First-principles data

[transition-state theory on r²SCAN+rVV10] bare Ru(0001), reaction Ru(tmm)(CO)3 → Ru(tmm)(CO)3* (between the inhibitors; Ru(tmm)(CO)3 = tricarbonyl(trimethylenemethane)ruthenium) at a full inhibitor layer of (3-aminopropyl)triethoxysilane (bound by APTES → SiC9H22NO3* + ½ H2; 1.3 per nm²), 1.57 nm² cell, gas at 10 Pa (remark: not checked against measurements; from a constrained structure, not a true saddle; the top may be a constrained point on the way into the layer; with estimated vibrations): log10(r_net / s⁻¹) per site at 150 °C, competing reactions neglected = 0.7, log10(r_net / s⁻¹) per site at 250 °C, competing reactions neglected = 0.3, log10(r_net / s⁻¹) per site at 350 °C, competing reactions neglected = 0.0
[transition-state theory on optB88-vdW//r²SCAN+rVV10] a-SiO2 with an OH site density of 4.1 sites/nm², reaction O-H* + Ru(EtCp)2 → O-Ru(EtCp)* + EtCpH (Ru(EtCp)2 = bis(ethylcyclopentadienyl)ruthenium) at a full inhibitor layer of benzoic acid (bound by PhCOOH + OH* → C7H5O2* + H2O; 3.4 per nm²), less one molecule per cell,, A = 1.45 nm², P = 10 Pa (remark: not checked against measurements; one patch of a glass that a learned potential made; the slab has a lower form; with estimated vibrations): log10(r_net / s⁻¹) per site at 150 °C, competing reactions neglected = -33.4, log10(r_net / s⁻¹) per site at 250 °C, competing reactions neglected = -25.1, log10(r_net / s⁻¹) per site at 350 °C, competing reactions neglected = -21.2
[transition-state theory on rev-vdW-DF2//r²SCAN+rVV10] pristine TiN(100), reaction Ru(acac)2(CO)2 → C12H13O6Ru* + H* (by C-H scission, with the H going to the surface's N; Ru(acac)2(CO)2 = bis(acetylacetonato)dicarbonylruthenium) at a full inhibitor layer of bis(dimethylamino)dimethylsilane (bound by SiMe2(NMe2)2 → SiC4H12N* + C2H6N*; 1.1 per nm²), less one molecule per cell,, A = 1.78 nm², P = 10 Pa (remark: not checked against measurements; the product can fall back, so it assumes a further step that takes 1 s; with estimated vibrations): log10(r_net / s⁻¹) per site at 150 °C, competing reactions neglected = -12.6, log10(r_net / s⁻¹) per site at 250 °C, competing reactions neglected = -10.3, log10(r_net / s⁻¹) per site at 350 °C, competing reactions neglected = -8.7
[transition-state theory on HSE06-D3(BJ)//r²SCAN+rVV10] a-HfO2 with an OH site density of 6.7 sites/nm², reaction imidazole* → imidazole at a full inhibitor layer of imidazole (bound by imidazole + OH* → C3H3N2* + H2O; 3.3 per nm²), A = 1.19 nm² per cell (remark: r2SCAN+rVV10 missed its lab check on layers' densities and losses; no saddle was found; one patch of a glass that a learned potential made; the loss may only thin the layer; with estimated vibrations): log10(r_net / s⁻¹) per site at 150 °C, competing reactions neglected = -3.9, log10(r_net / s⁻¹) per site at 250 °C, competing reactions neglected = 0.3, log10(r_net / s⁻¹) per site at 350 °C, competing reactions neglected = 3.1, log10(r_net / s⁻¹) per site at 450 °C, competing reactions neglected = 5.1
[transition-state theory on r²SCAN+rVV10] bare W(110), reaction HfCp2Me2 → Hf(C5H5)2Me* + Me* (HfCp2Me2 = bis(cyclopentadienyl)dimethylhafnium) at a full inhibitor layer of butanethiol (bound by BuSH → C4H9S* + ½ H2; 6.1 per nm²), 1.48 nm² cell, gas at 10 Pa (remark: not checked against measurements; a surface atom is drawn up, over an unknown barrier; from a constrained structure, not a true saddle; the final products' energy is unknown; with estimated vibrations): log10(r_net / s⁻¹) per site at 150 °C, competing reactions neglected = -96.2, log10(r_net / s⁻¹) per site at 250 °C, competing reactions neglected = -78.5, log10(r_net / s⁻¹) per site at 350 °C, competing reactions neglected = -66.5
[transition-state theory on r²SCAN+rVV10] clean (111) facet of Cu, reaction [C6H6N]* + Ru(acac)2(CO)2 → acac* + [C6H6N]Ru(acac)(CO)2 (Ru(acac)2(CO)2 = bis(acetylacetonato)dicarbonylruthenium) at a full inhibitor layer of aniline (bound by aniline → C6H6N* + ½ H2; 5.4 per nm²), A = 1.48 nm², P = 10 Pa (remark: not checked against measurements; a surface atom is drawn up, over an unknown barrier; from a constrained structure, not a true saddle; the final products' energy is unknown; with estimated vibrations): log10(r_net / s⁻¹) per site at 150 °C, competing reactions neglected = -35.2, log10(r_net / s⁻¹) per site at 250 °C, competing reactions neglected = -28.9, log10(r_net / s⁻¹) per site at 350 °C, competing reactions neglected = -24.6
[transition-state theory on ωB97M-V//r²SCAN+rVV10] amorphous WO3 with 4.1 OH per nm² (a model of tungsten's native oxide), reaction O-[C5H13O2Si]* + MoO2Cl2 → O-MoOCl2(O[C5H13O2Si])* at a full inhibitor layer of trimethoxy(propyl)silane (bound by Si(nPr)(OMe)3 + H* → SiC5H13O2* + CH4O; 2.0 per nm²), less one molecule per cell,, 1.46 nm² cell, gas at 10 Pa (remark: not checked against measurements; from a constrained structure, not a true saddle; one patch of a glass that a learned potential made; the product can fall back, so it assumes a further step that takes 1 s; with estimated vibrations): log10(r_net / s⁻¹) per site at 250 °C, competing reactions neglected = -14.8, log10(r_net / s⁻¹) per site at 400 °C, competing reactions neglected = -14.6, log10(r_net / s⁻¹) per site at 550 °C, competing reactions neglected = -14.4
[transition-state theory on r²SCAN+rVV10] a-Si3N4 with 4.3 F/nm² and 4.3 NH/nm², reaction N-H* + Hf(MeCp)2Me(OMe) → N-Hf(MeCp)2Me* + MeOH (Hf(MeCp)2Me(OMe) = methoxo(methyl)bis(methylcyclopentadienyl)hafnium), A = 1.16 nm², P = 10 Pa (remark: this method missed its lab check on sticking probabilities; its edge-sharing tetrahedra may be unusually reactive; one patch of a glass that a learned potential made; the slab has a lower form; with estimated vibrations): log10(r_net / s⁻¹) per site at 150 °C, competing reactions neglected = -6.1, log10(r_net / s⁻¹) per site at 250 °C, competing reactions neglected = -5.7, log10(r_net / s⁻¹) per site at 350 °C, competing reactions neglected = -5.4, log10(r_net / s⁻¹) per site at 450 °C, competing reactions neglected = -5.1
[transition-state theory on r²SCAN+rVV10] hydroxylated (-111) surface of monoclinic ZrO2, with 4.5 bridging OH groups per nm², reaction O-H* + Ru(cymene)(chd) → O-Ru(cymene)(chd·H)* (Ru(cymene)(chd) = (1,3-cyclohexadiene)(p-cymene)ruthenium), A = 1.33 nm², P = 10 Pa (remark: this method missed its lab check on sticking probabilities; a lower path may exist; the product can fall back, so it assumes a further step that takes 1 s; the saddle may be that of another motion; with estimated vibrations): log10(r_net / s⁻¹) per site at 150 °C, competing reactions neglected = -13.4, log10(r_net / s⁻¹) per site at 250 °C, competing reactions neglected = -13.8, log10(r_net / s⁻¹) per site at 350 °C, competing reactions neglected = -14.0, log10(r_net / s⁻¹) per site at 450 °C, competing reactions neglected = -14.2
[transition-state theory on optB88-vdW//r²SCAN+rVV10] amorphous MoO3 with 4.1 OH/nm² (model of the native oxide on Mo), reaction O-[C4H12NSi]* + Ru(EtCp)2 → O-Ru(EtCp)* + [C4H12NSi]EtCp (Ru(EtCp)2 = bis(ethylcyclopentadienyl)ruthenium) at a full inhibitor layer of bis(dimethylamino)dimethylsilane (bound by SiMe2(NMe2)2 + H* → SiC4H12N* + C2H7N; 2.0 per nm²), less one molecule per cell,, A = 1.46 nm², P = 10 Pa (remark: not checked against measurements; from a constrained structure, not a true saddle; its electronic state is in doubt; one patch of a glass that a learned potential made; the adsorbed precursor is ionized, so this holds only at about one per cell; with estimated vibrations): log10(r_net / s⁻¹) per site at 150 °C, competing reactions neglected = -27.8, log10(r_net / s⁻¹) per site at 250 °C, competing reactions neglected = -22.3, log10(r_net / s⁻¹) per site at 350 °C, competing reactions neglected = -18.8
[transition-state theory on ωB97M-V//r²SCAN+rVV10] a-Al2O3 with an OH site density of 7.2 sites/nm², reaction O-H* + Si(nPr)Cl3 → O-Si(nPr)Cl2* + HCl (Si(nPr)Cl3 = trichloro(propyl)silane), A = 1.11 nm², P = 10 Pa (remark: r2SCAN+rVV10 missed its lab check on sticking probabilities; a lower path may exist; an adduct forms first, over the path's highest saddle; includes a surface proton's move; one patch of a glass that a learned potential made; other bonds change too; the slab has a lower form): log10(r_net / s⁻¹) per site at 150 °C, competing reactions neglected = 4.1, log10(r_net / s⁻¹) per site at 250 °C, competing reactions neglected = 3.2, log10(r_net / s⁻¹) per site at 350 °C, competing reactions neglected = 2.4, log10(r_net / s⁻¹) per site at 450 °C, competing reactions neglected = 1.8